Within HSE06 hybrid DFT, the sodium mercury arsenide NaHgAs in P6_3/mmc, no. 194 is found to have a calculated band gap of 0.00 eV. Ba2ZrGeO6 in Fm-3m, no. 225 was studied in HSE06 hybrid DFT, where its calculated band gap equals 5.60 eV. Within HSE06 hybrid DFT, Zr3O4TeS in P4mm, no. 99 is found to have a calculated band gap of 1.03 eV. Li2SiAs2 in Cc, no. 9 was studied in r2SCAN meta-GGA, where its calculated band gap equals 1.82 eV. the strontium iodide SrI2 in Pnma, no. 62 was studied in HSE06 hybrid DFT, where its calculated band gap equals 4.70 eV. Within r2SCAN+rVV10, the lithium thallium oxide LiTlO in R-3m, no. 166 is found to have a calculated band gap of 1.57 eV. Within r2SCAN meta-GGA, the praseodymium tantalum oxide PrTaO4 in P2/c, no. 13 (remark: 4f levels left out) is found to have a calculated band gap of 4.46 eV. Within DFT (PBE), the strontium technetium oxide SrTc2O8 in I4/m, no. 87 is found to have a calculated band gap of 3.20 eV. Within HSE06 hybrid DFT, the lanthanum aluminum titanium oxide LaAlTiO5 in C2/m, no. 12 is found to have a calculated band gap of 3.52 eV. TlCa(NO2)3 in Cm, no. 8 was studied in HSE06 hybrid DFT, where its calculated band gap equals 4.25 eV. the calcium tin chloride CaSnCl4 in C2/m, no. 12 was studied in HSE06+D3, where its calculated band gap equals 3.76 eV. Within r2SCAN+rVV10, the barium copper zirconium selenide BaCu2ZrSe4 in C2/m, no. 12 is found to have a calculated band gap of 0.19 eV.